Calculated properties

We ran r2SCAN on FeRh2Pt [I-4m2] and found that its E_form is -0.2 eV/atom.

When Pt replacing Pd (Pt_Pd) in PdAl2 [Fm-3m] (6.25% Pt-doped) is calculated with HSE06 (remark: doubtful), the electronic DOS in a window of about ±0.4 eV centered on the Fermi energy is 0.286 states/eV per atom.

When Fe4RuCo4Ni [Pm] is calculated with TM, the electronic DOS in a window of about ±0.4 eV centered on the Fermi energy is 0.775 states/eV per atom, the spin polarization ratio near the Fermi energy is -23.02 % and the largest single-site spin moment (m_max) is 2.800 Bohr magnetons.

We ran r2SCAN on a (110) surface slab of hafnia (around 11 Å in thickness) and found that its computed Eg^dir is 4.479 eV.

We ran BEEF-vdW on Zn2VO4 [Imma] (remark: doubtful) and found that its computed width of the largest electronic gap close to EF is 0.525 eV.

When TaPt [P4/nmm] is calculated with MACE-MPA-0 (machine-learned potential), the E_form is -0.6 eV/atom.

When the Co2Pt2Ni5 (100) surface [C2/m] (10.2 Å thick film) is calculated with EAM (force field), the surface energy is 2.3 J/m².

When Nb3Cr [C2/m] is calculated with vdW-DF2, the atomic volume is 18 Å³/atom.

When the HgIn4P4S (11-20) surface [R3m] (4.2 Å thick film) is calculated with PET-MAD-S 1.6 (machine-learned potential), the surface energy is 0.5 J/m².

We ran MS0 on ZrFeSb [P63mc] and found that its total magnetic moment per atom is 0.5 μ_B/atom.

We ran PBEsol+DMFT on P replacing N (P_N) in Mn8N [Fm-3m] (sublattice concentration 1/4) and found that its largest local d moment surviving at long times in the paramagnet is 3.604 Bohr magnetons and its largest instantaneous d-shell magnetic moment is 3.749 Bohr magnetons.

When the (001) surface of Pd5Se2 [C2/c] (13.6 Å film) is calculated with r2SCAN, the surface energy is 0.9 J/m².